DFT results

rhombohedral Rb3MoO3F3 [R3, #146]; DFT-HSE06; calculated lowest direct bandgap 5.569 eV
SnSi2 [I41/amd], -2.25% biaxial strain in the (001) plane; r2SCANh (remark: doubtful); calculated lowest direct bandgap 0.778 eV